DFT results

HSE06 gives the SrPtAuSn2(100) surface (space group #129) (9.4 Å film) a calculated band gap Eg of 0.0 eV.

r2SCAN gives the (110) surface of Fe2Co (space group I4/mmm) (9.9 Å film) a calculated band gap Eg of 0.0 eV.

M05-2X gives InSbS3 (space group Cm) a calculated band gap Eg of 3.1 eV.

HSEsol gives the Ag2InGaSe2Te2(100) surface (space group #5) (15.6 Å film) a calculated band gap Eg of 0.8 eV.

HSE06 gives Li3PS2O2 (space group #42) a calculated band gap Eg of 4.5 eV.

HSE06 predicts that PbSnSeTe (space group P2/m) has a calculated band gap Eg of 0.0 eV.

PBEsol+DMFT gives the Cr4SnS8(001) surface (space group #216) (5.0 Å film) a calculated band gap Eg of 0.3 eV.

HSE06 gives the Ba2PbF6(001) surface (space group #71) (12.8 Å film) a calculated band gap Eg of 5.8 eV.

HSE06 predicts that RuRh2 (space group #164) has a calculated band gap Eg of 0.0 eV.

PBEsol+D3(BJ) gives the Ga2BN2P(100) surface (space group #44) (9.6 Å film) a calculated band gap Eg of 1.6 eV.

HSEsol predicts that the Ca2VO4(010) surface (space group #55) (4.6 Å film) has a calculated band gap Eg of 3.1 eV.

HSE06 gives a (001)-oriented film of Sc2ZrN3 (about 10 Å thick ({110} on the underlying cubic axes), with Al for the outermost Sc) a calculated band gap Eg of 0.0 eV.

HISS gives the potassium carbodiimide(100) surface (space group #12) (10.9 Å film) a calculated band gap Eg of 3.3 eV.

HSEsol predicts that a (110)-oriented film of Mg3RhCu2 (about 9 Å thick, with Zn for the outermost Mg) has a calculated band gap Eg of 0.0 eV.

SOGGA predicts that the TlNiGaF6(11-20) surface (space group #149) (10.4 Å film) has a calculated band gap Eg of 0.9 eV.

HSE06 predicts that Ti3RhCo4Ir4 (space group #10) (remark: doubtful: the cell isn't fully relaxed) has a calculated band gap Eg of 0.0 eV.